According to r2SCAN ΔSCF on r2SCAN+rVV10 geometries, a surface Zr atom (bonded to 6 O, and to O of the adsorbate; 1.5 Å below the adsorbate-free surface's top heavy atom; one of 2 alike) beside reacted 2,2,6,6-tetramethyl-3,5-heptanedione (enol) (split into C11H19O2 (on Zr) and H (on O)) on hydroxylated (-111) surface of monoclinic ZrO2 with 4.5 bridging OH groups per nm² (coverage 0.56 per nm²) (remark: its lab check passed, but had no case like this; other products may be lower; less sure for a transition metal in a compound) has a Zr 3d5/2 BE shift from the substrate signal of 0.01 eV, an initial-state Zr 3d5/2 chemical shift referenced to the substrate signal of -0.02 eV and a relaxation contribution to the Zr 3d5/2 chemical shift with respect to the substrate peak of 0.03 eV.